Computed values

GGA-PBEsol predicts that Ni2BaSi2 (space group C2/m, #12) has an average DOS within approximately ±0.2 eV of the Fermi level of 0.376 states/eV per atom, a G_VRH of 42.33 GPa, an E_Hill of 105.4 GPa, a directionally averaged bare plasma frequency of 3.485 eV, an orientationally averaged ρλ figure of merit of 20.35 10⁻¹⁶ Ω m² and a Hill-averaged Poisson ratio of 0.245.
r²SCAN gives Al3Cu3NbTa (space group P4mm, #99) (+3% biaxial strain in the (001) plane, other dimensions held) an average DOS within approximately ±0.2 eV of the Fermi level of 0.508 states/eV per atom, an energy difference ΔE with respect to the unstrained lattice of 25.70 meV/atom and an average in-plane stress (tensile positive) of 8.705 GPa.
AM05 predicts that Y2Pt3PdSi2 (space group P3m1) has an average DOS within approximately ±0.2 eV of the Fermi level of 0.430 states/eV per atom.
DFT-LDA gives CuTiGe (space group P4/nmm, #129) an average DOS within approximately ±0.2 eV of the Fermi level of 0.499 states/eV per atom.
optB88-vdW predicts that In3Ga2AsBi4 (space group Imm2, #44) has an average DOS within approximately ±0.2 eV of the Fermi level of 0.125 states/eV per atom.
r2SCAN+rVV10 predicts that Nb5Zn (space group Cmmm) has an average DOS within approximately ±0.2 eV of the Fermi level of 0.979 states/eV per atom.
HSE predicts that WTaSe2Te2 (space group P3m1, #156) (-1% biaxial strain in the (0001) plane) has an average DOS within approximately ±0.2 eV of the Fermi level of 0.380 states/eV per atom.
r²SCAN gives MoNiO3 (space group R-3, #148) (+1% biaxial strain in the (0001) plane) an average DOS within approximately ±0.2 eV of the Fermi level of 0.328 states/eV per atom, a spin polarization ratio near the Fermi energy of 69.09 %, a highest spin moment of any atom of 1.496 Bohr magnetons, an energy difference ΔE with respect to the unstrained lattice of 1.963 meV/atom and an average in-plane stress (tensile positive) of 2.943 GPa.
optB86b-vdW predicts that hcp Cd (space group P63/mmc) (at 3 GPa) has an average DOS within approximately ±0.2 eV of the Fermi level of 0.240 states/eV per atom, an average vF of 13.23 10⁵ m/s, a directionally averaged bare plasma frequency of 8.032 eV, an in-plane Drude plasma frequency of 7.656 eV, a Drude plasma energy ħω_p along the c axis of 8.735 eV and an orientationally averaged ρλ figure of merit of 11.99 10⁻¹⁶ Ω m².
TM gives MgZrRuAg (space group P4mm) an average DOS within approximately ±0.2 eV of the Fermi level of 0.546 states/eV per atom and an average vF of 4.112 10⁵ m/s.
HSE12s predicts that Nb2V3Al (space group R-3m) (+2.4% biaxial strain in the (11-20) plane, other dimensions held) has an average DOS within approximately ±0.2 eV of the Fermi level of 0.861 states/eV per atom, an energy difference ΔE with respect to the unstrained lattice of 21.72 meV/atom and an average in-plane stress (tensile positive) of 9.111 GPa.
r²SCAN gives Al2Cu4TiSc (space group P4/mmm, #123) an average DOS within approximately ±0.2 eV of the Fermi level of 0.279 states/eV per atom.